First-principles data

Zr5S2Se6Te2 (P3m1); rVV10; D_calc 5.223 g/cc; average nearest-neighbor distance ⟨dNN⟩ 2.715 Å; a 3.831 Å; cell parameter along the c axis 31.25 Å; avg. 1NN shell distance (Zr site) 2.717 Å
Ta4Pt (Fmmm); r²SCAN+D3(BJ)+SOC; density of states N(E) averaged over approximately EF ± 0.4 eV 0.949 states/eV per atom
YPd2In (P63/mmc), at 9 GPa; r2SCAN (remark: without LO-TO splitting); highest-frequency Γ mode without LO–TO splitting 201 cm⁻¹
CsRbCdZn2O4 (Cm); DD-RSH-CAM; calculated band gap 3.99 eV
Mg4GeS5 (I4); r2SCAN; volume 18.2 Å³/atom
beta-WO3 (Pbcn), at 9 GPa; HSE06; calculated direct gap Eg,dir 2.951 eV; vs expt.: WO3 (P21/c) at ambient pressure: smallest direct gap 3.5 eV (direct optical gap, photoelectrochemical)
Mg2AgInSe4 (I-42m), +1.5% biaxial strain in the (100) plane, other dimensions held; PBEsol; minimum optical phonon frequency ω_min at the Γ point (imaginary modes negative) 46.99 cm⁻¹
Y2Sc2CSn2 (I4/mmm); PET-OMAD-S (machine-learned potential); G_Hill 49.60 GPa; aggregate Young's modulus Y (VRH) 121.6 GPa; C11 164.5 GPa; C12 42.86 GPa; C13 25.44 GPa; C33 150.6 GPa